[r²SCAN] CuGa2VN4 (I-42m): magnetic moment = 0.00 μB/atom
[r²SCAN+rVV10] Cs2Rb2HgS2 (R-3m): magnetic moment = 0.00 μB/atom
[r²SCAN+rVV10] Bi2Ge2S5 (P-1): magnetic moment = 0.00 μB/atom
[r²SCAN+U] NiPd2F6 (Pnnm): magnetic moment = 0.00 μB/atom
[r²SCANh] Cs2BiCu3S4 (P213): magnetic moment = 0.00 μB/atom
[r²SCAN] Fe3Ni3P2 (C2): magnetic moment = 0.00 μB/atom
[r²SCAN] Pr5NiPb3 (P63/mcm) (remark: 4f moments left out; the magnetic order is undecided): magnetic moment = 0.07 μB/atom
[r²SCAN+rVV10] GeTaSe4 (P2/c): magnetic moment = 0.00 μB/atom
[r²SCAN+U] CoPd2F6 (P42/mnm): magnetic moment = 0.00 μB/atom
[r²SCAN+U] Li2CrO3 (Fddd): magnetic moment = 0.00 μB/atom
[r²SCAN] NaFeAlH6 (F-43m): magnetic moment = 0.00 μB/atom
[r²SCAN] Ca2YP (P4/nmm): magnetic moment = 0.12 μB/atom
[r²SCAN] Mn3Co6Ge2P (Cmcm): magnetic moment = 1.34 μB/atom
[r²SCAN] KNaBa2CrRu2TaO12 (Cmme) (remark: the magnetic order is undecided): magnetic moment = 0.15 μB/atom
[r²SCAN] VAu2N (P3m1) (remark: the magnetic order is undecided): magnetic moment = 0.04 μB/atom
[r²SCAN] Hf2ZnSi4 (Cmcm): magnetic moment = 0.00 μB/atom
[r²SCAN] cubic antiperovskite Ca3PN: magnetic moment = 0.00 μB/atom
[r²SCAN+rVV10] SnC (R-3m): magnetic moment = 0.00 μB/atom
[r²SCAN] BaAg2MnO6 (Pnma): magnetic moment = 0.00 μB/atom
[r²SCAN] YNiRuIrPdZn (Cm): magnetic moment = 0.00 μB/atom
[r²SCAN] La3HfPt4PbBi3 (P-43m): magnetic moment = 0.00 μB/atom
[r²SCAN+U] YBO3 (R-3c): magnetic moment = 0.00 μB/atom
[r²SCAN+rVV10] Cu5O4F (P1): magnetic moment = 0.00 μB/atom
[r²SCAN] mu-Nb6Co7 (R-3m) (remark: the magnetic order is undecided): magnetic moment = 0.00 μB/atom
[r²SCAN] Ti4In3B2 (Pm): magnetic moment = 0.00 μB/atom
[r²SCAN] Mn2Pt2Al (I4/mmm): magnetic moment = 0.00 μB/atom
[r²SCAN] Fe2P-type Pd2Ge: magnetic moment = 0.00 μB/atom
[r²SCAN+rVV10] Ruddlesden-Popper Ba3Zr2S7 (P42/mnm): magnetic moment = 0.00 μB/atom
[r²SCAN+rVV10] Y2Te2S (Pmmn): magnetic moment = 0.00 μB/atom
[r²SCAN+rVV10] NiVTeS3 (P3m1) (remark: the magnetic order is undecided): magnetic moment = 0.00 μB/atom
[r²SCAN+rVV10] Si2Sb3 (P-1): magnetic moment = 0.00 μB/atom
[r²SCAN+rVV10] HgGe2Bi2 (P-1): magnetic moment = 0.00 μB/atom